First-principles data

When a H interstitial next to a Fe interstitial (H_{i}–Fe_{i}) in diamond cubic Si [Fd-3m, No. 227] (charge +1, Cs symmetry, atom: the defect's H, with 2 Si as neighbours) is calculated with r2SCAN, the angle between two H–Si bonds at the central hydrogen atom is 101 degrees. When a H interstitial next to a N-site vacancy (H_{i}–V_{N}) in beta-Si3N4 [P63/m, No. 176] (charge +2, Cs symmetry, atom: the defect's H, with 2 Si as neighbours) is calculated with r2SCAN, the angle between two H–Si bonds at the central hydrogen atom is 136 degrees.